First-principles data

| formula | space group | case | method | remark | result |
|---|---|---|---|---|---|
| ReMoS₄ | - | free-standing 2D crystal | PBEsol | - | work function 4.38 eV |
| tetragonal Al₂GaPAs₂ | I-4m2 | +1% biaxial strain in the (001) plane | r²SCAN | without LO-TO splitting | highest zone-center phonon frequency 415 cm⁻¹ |
| trigonal ordered ReS₁.₅Te₀.₅ | P3m1 | - | PBE+D3(BJ) | - | volume 18.6 Å³ per atom |
| trigonal Co₂RuSi₆ | P-3m1 | +1.5% uniaxial strain along [0001] | PBEsol | - | mean transverse strain -0.506 % |
| rhombohedral HgPbAsBr | R3m | - | PBEsol | - | volume 35.3 Å³ per atom |
| HfTiO4 | I-4m2 | +2.25% shear strain between [110] and [001] | PBEsol | doubtful | hole mass (harmonic mean over directions) 2.536 m_e |
| cubic GeTiO₃ | - | - | PBEsol | - | shear modulus (Hill average) 88.78 GPa; Young's modulus (Hill average) 231.6 GPa; elastic constant C11 343.9 GPa; elastic constant C12 124.4 GPa; elastic constant C44 77.01 GPa |
| AlIn3Bi4 | P-43m | - | PBEsol | without LO-TO splitting | highest zone-center phonon frequency 251 cm⁻¹ |
| rhombohedral BiCuF₄ | R-3m | at 2.5 GPa | r²SCAN | - | lattice constant a 4.029 Å; lattice constant c 17.41 Å; density 7.092 g/cm³; mean distance to the nearest neighbour 2.258 Å; shortest distance from Cu to its first shell of neighbours 2.290 Å; longest distance from Cu to its first shell of neighbours 2.422 Å |
| orthorhombic ordered Ge₀.₃₇₅Si₀.₆₂₅ | Amm2 | -2.4% uniaxial strain along [010] | Tersoff (force field) | without LO-TO splitting | highest zone-center phonon frequency 514 cm⁻¹ |
| zinc-blende AlP | F-43m | - | GFN1-xTB (tight binding) | - | volume 21.5 Å³ per atom |
| trigonal PbGeCSe | P3m1 | - | rev-vdW-DF2 | - | formation energy 0.36 eV per atom |
| ScGe2InTe5 | P3m1 | - | optB86b-vdW | - | density of states at the Fermi level 0.146 states/eV per atom |
| trigonal MoWSSe₃ | P3m1 | - | rev-vdW-DF2 | - | volume 20.1 Å³ per atom |
| tetragonal RuNbPb₂O₆ | P4/mmm | -0.75% biaxial strain in the (001) plane | MACE-MPA-0 (machine-learned potential) | - | energy relative to the unstrained cell 1.248 meV/atom; mean in-plane stress, positive in tension -1.997 GPa |
| SnHfS₂Se₂ | - | free-standing 2D crystal, -1.6% biaxial strain in its plane | PBE | - | work function 6.04 eV |